Simulation summary

A (10-12) slab of C14 CeOs2 was studied in r²SCAN, where its surface energy equals 1.9 J/m².

A (310) slab of Mg2FeIr5B2 (P4/mbm, No. 127) was studied in r²SCAN, where its surface energy equals 2.4 J/m².

A (11-21) slab of Mg3Pt3Au2B (P-62m, No. 189) was studied in r²SCAN, where its surface energy equals 1.2 J/m².

Within r²SCAN, a (001) slab of Cs5Ge3 (P1, No. 1) is found to have a surface energy of 0.1 J/m².